## cubic Sc3CdIr4Rh4Al4 (P-43m)
PBEsol results
remark: doubtful
DOS within ~0.4 eV of EF: 0.205 states/eV per atom

## trigonal La2STeH2 (P-3m1), +2% [1-100] uniaxial strain
GW (G0W0@r²SCAN) results
computed Eg: 2.96 eV

## cubic nickel oxide, +1.6% isotropic strain within the (001) plane
HSEsol results
remark: not the ground state
total magnetic moment per atom: 1.00 μB per atom

## trigonal Hg3ZnS2Te2 (P3m1)
r2SCAN results
unit cell dimension a: 4.335 Å
c: 14.26 Å
mass density: 7.059 g/cm^3
⟨dNN⟩: 2.554 Å
shortest Te nearest-neighbour distance: 2.656 Å
longest Te bond length in the first coordination shell: 2.819 Å

## hexagonal FeCo4Mn (P6/mmm)
r2SCAN results
total magnetic moment per atom: 2.27 μB per atom

## trigonal SrCa2Te3 (P-3m1)
PBEsol results
atomic volume: 32.8 Å3/atom

## triclinic C50H48N6S2 (P-1)
r²SCAN+D3(BJ) results
remark: doubtful: the cell isn't fully relaxed
formation energy from the elements: -0.01 eV per atom

## monoclinic Hf4FeCuP2 (Pm), +3% [001] uniaxial strain
r2SCAN results
DOS within ~0.2 eV of EF: 0.554 states/eV per atom
elastic strain energy: 8.196 meV per atom
σ_uniaxial (tensile > 0): 5.429 GPa

## MgTi2C (R-3m)
PBEsol results
atomic volume: 15.0 Å3/atom

## hexagonal gadolinium oxide (P-3m1), +1.5% isotropic strain within the (10-10) plane
DD-r²SCANH results
largest atomic spin magnetic moment: 6.803 μ_B

## triclinic C26H18Se2 (P-1)
HSE06+D3(BJ) results
computed Eg: 2.66 eV

## V2AlO6 (C2/m)
PBEsol results
atomic volume: 12.3 Å3/atom

## tetragonal Bi3S3Te2 (I4/mmm)
r²SCAN-L results
remark: doubtful: it includes the strain energy of another functional's geometry
formation energy from the elements: -0.06 eV per atom

## orthorhombic Al3NbW2Ag2 (Pmm2), at 3 GPa
r2SCAN results
DOS within ~0.2 eV of EF: 0.431 states/eV per atom

## BaRhO6Br (P312)
MACE-MPA-0 (machine-learned potential) results
formation energy from the elements: -0.97 eV per atom

## Ga3Al2P4As (R3m), +0.5% biaxial strain in the (0001) plane
GFN1-xTB (tight binding) results
elastic strain energy: 0.504 meV per atom
mean in-plane normal stress in the tension-positive convention: 0.719 GPa

## ZrTaPt8 (Cmmm), on the lattice of ZrTaAu8
r2SCAN results
DOS within ~0.2 eV of EF: 1.438 states/eV per atom

## tetragonal V2Rh2In (I4/mmm)
PBEsol results
DOS within ~0.2 eV of EF: 0.742 states/eV per atom

## triclinic NbV3O10 (P1)
HSE06 results
computed smallest valence-to-conduction band gap at the same k-point: 3.477 eV

## trigonal SrInAlF6 (P312)
HSE06 results
computed smallest valence-to-conduction band gap at the same k-point: 5.161 eV

## beta-molybdenum disilicide (P6_222)
HSE06 results
computed smallest valence-to-conduction band gap at the same k-point: 1.101 eV
median energy of optical transitions: 4.189 eV

## tetragonal Ba3GeSe4 (P4/mmm)
MACE-MPA-0 (machine-learned potential) results
atomic volume: 34.2 Å3/atom

## hexagonal Mg2CoAl (P6_3/mmc), at the lattice parameters of Mg2PtAl
TPSS results
computed Eg: 0.00 eV

## rhombohedral Al7P2As3Sb2 (R3m)
PBEsol results
remark: doubtful: the gap is so narrow that the bands may be inverted
conduction-band effective mass: 0.33 m_e